tetragonal Sc$_3$Cu$_2$Al (P4/mmm, no. 123); LDA; volume per atom: 16.7 Å³ per atom
Rh4Sb3AsSe4 (R3); HSE06; calculated VBM–CBM gap: 1.08 eV
monoclinic TiSe$_2$Br$_2$ (C2/m, no. 12), at the lattice parameters of ZrSe$_2$Br$_2$; vdW-DF-C09; calculated min. direct gap: 0.670 eV
hexagonal molybdenum monoarsenide (MoAs) (P$\bar{6}$m2, no. 187), -2% [0001] uniaxial strain; PBEsol; volume per atom: 15.7 Å³ per atom